Computed values

crystal  space group  case  method  remark  result
AgCu$_{8}$  R$\bar{3}$  (0001) face, 12.5 Å film  r2SCAN+SOC  -  electron work function 4.75 eV
Ba$_{2}$NiGe  R3m  neutral Ni vacancy, 28-atom cell  DFT-r2SCAN  -  density of states within about 0.4 eV of the Fermi energy 0.834 states/eV per atom
KAgReBr$_{5}$Cl  P1  -  DFT-r2SCAN  doubtful  m$_{e}$* 1.56 m₀
Nb$_{5}$Cu  P2/m  -  r2SCAN+SOC  -  average volume per atom 17.0 Å^3/atom
Hg2Zn6SeSTe6  Cm  -  DFT-HSE06  -  calculated density 6.063 g/cm3; mean NN distance 2.583 Å; a-axis length 28.26 Å; length of lattice vector b 4.333 Å; c 7.500 Å; cell angle beta (conventional cell) 95.06 degrees
Fe$_{2}$Co$_{2}$Pd$_{4}$AsP$_{3}$  Fmm2  -  DFT-r2SCAN  -  calculated density 8.859 g/cm3; mean NN distance 2.241 Å; a-axis length 7.245 Å; length of lattice vector b 7.287 Å; c 11.69 Å; P–neighbour distance averaged over the 5 closest atoms 2.211 Å
KAuH3  I4/mmm  -  DFT-HSE06  -  theoretical width of the largest electronic gap close to E$_{F}$ 1.633 eV; theoretical highest occupied to lowest unoccupied eigenvalue gap 1.633 eV
RuIr2Co  P4/mmm  -  optPBE-vdW  -  density of states within about 0.2 eV of the Fermi energy 1.154 states/eV per atom; average v$_{F}$ 4.380 10⁵ m/s; spin polarisation near the Fermi level -4.97 %; largest local magnetic moment (spin contribution) 1.087 Bohr magnetons